Within LAK on r²SCAN geometries, a Zn atom (bonded to 4 O; 3.24 Å from the defect) at an O vacancy holding one H (charge +1; as H on metal; the missing O was bonded to 1 In, 1 Ga and 1 Zn; nearest metals Zn at 1.9 Å, In at 2.1 Å, Ga at 2.7 Å, Zn at 3.4 Å and Zn at 3.4 Å) in amorphous InGaZnO4 of low density (5.53 g/cm³) (remark: such values missed their lab check; a learned potential made the glass; includes a lasting rearrangement of the glass) is found to have a ⁶⁷Zn C_Q of 9.2 MHz.